Calculated properties

According to RPBE//r2SCAN+rVV10, the removal of one surface atom as NH3(g) on AlN(10-10), with one NH2 on each top Al and one H on each top N, after adsorbing 2.2 HF per nm² (0.93 nm² supercell) (remark: not checked against measurements; an upper bound) has a removal energy at the easiest site found, with any ligands taken from the surface of 1.95 eV.

At the ωB97M-V//ωB97X-D3(BJ) level, the gas-phase dissociation InMe2(CH2Ph)⁺ → InMe2⁺ + CH2Ph (remark: not checked against measurements) shows a dissociation energy at 0 K of 1.10 eV.

According to RPBE on r2SCAN geometries, the recoil ejection of H from the surface of β-Si3N4(0001) with 6.0 Cl and 6.0 NH per nm² (outward normal impulse on the hydrogen atom, bound to 1 surface nitrogen atom and recessed 1.01 Å from the highest atom, 1.50 nm² simulation cell at 0 K) (remark: not checked against measurements) has an unrelaxed removal energy of neutral H (all atoms fixed) of 4.71 eV.

At the HSE06 on r2SCAN geometries level, lutetium-doped R3m InGaZnO$_4$ with a dopant concentration of 3.1×10²¹ cm⁻³ (25% of the gallium sites) (gallium and zinc occupying different crystal layers, neutral dopant superlattice, r2SCAN cell parameters of the undoped host, SOC excluded) (remark: not checked against measurements) shows a zone-folding-corrected conduction-band group velocity relative to the undoped band's, at the Fermi level that one electron per dopant would give of 1.03, a spectral weight of the unfolded conduction band at the level corresponding to one electron per dopant of 91 %, a relative Lu weight in conduction-band states at the one-electron-per-dopant filling level of 2.1 % and a fraction of the conduction band on the replaced host atom prior to doping, at the filling level for one electron per dopant of 4.3 %.

At the DD-PBE0 on HSE06 geometries level, Cu on Ga's site in beta-Ga2O3 (space group C2/m) (charge +1, spin 3/2, on the Ga site with 6 O at a mean 2.00 Å, about Cs symmetry, nucleus: O with 2 Ga at 1.93 Å and 1 Cu at 2.03 Å, 2.03 Å from the atom with the most spin) shows an isotropic hyperfine interaction with the oxygen-17 nucleus of -41.9 MHz, an anisotropic ¹⁷O hyperfine coupling constant b (A∥ = a + 2b) of -30.3 MHz, an eQV_zz/h at the ¹⁷O nucleus of -6.62 MHz and an atomic spin population (Voronoi partitioning) of 0.670 electrons.

At the DFT-LDA level, gadolinium-doped GaN, hexagonal BN-like polymorph with planarity enforced, 16.7% cation-site doping (lattice-matched in plane to wurtzite (0001), biaxially strained by +3%, one SQS supercell (Ga$_{40}$Gd$_8$N$_{48}$)) (remark: not checked against measurements) shows an energy relative to the wurtzite film of 326.2 meV per formula unit.

At the r2SCAN+rVV10 level, a zero-bias MIM junction of FE Hf$_{0.5}$Zr$_{0.5}$O$_2$(001) (Pca2_1) with Mo(110) on both sides (8 cation planes thick, ordered alloy, bcc Mo strained to fit the film, abrupt single-domain model, polarization counted from cubic fluorite, with 1/2 O removed for each outermost cation at its top interface, polarized toward the top interface, at the interface that the polarization points toward) (remark: not checked against measurements; the film reconstructed here) shows an areal number density of film O to electrode Mo contacts of 6.3 per nm², a shortest distance from a film oxygen atom to an electrode molybdenum atom of 2.18 Å, an interatomic distance averaged over O(film)···Mo(electrode) contacts of 2.21 Å, an areal number density of film Zr to electrode Mo contacts of 16.4 per nm², a shortest distance from a film zirconium atom to an electrode molybdenum atom of 2.65 Å and an interatomic distance averaged over Zr(film)···Mo(electrode) contacts of 3.20 Å.

At the DD-PBE0 on HSE06 geometries level, a pair made of a Ga vacancy defect and a P vacancy defect (Vac$_{Ga}$–Vac$_{P}$) in zincblende gallium monophosphide (space group F$\bar{4}$3m, No. 216) (charge -3, spin 1/2, about Cs symmetry, nucleus: Ga with 4 P at 2.35 to 2.37 Å, 3.98 Å from the atom with the most spin) (remark: the isotropic part lacks core polarization) shows a Fermi contact term for ⁶⁹Ga of 132 MHz and a ⁶⁹Ga anisotropic hyperfine parameter b (A∥ = a + 2b) of 5.35 MHz.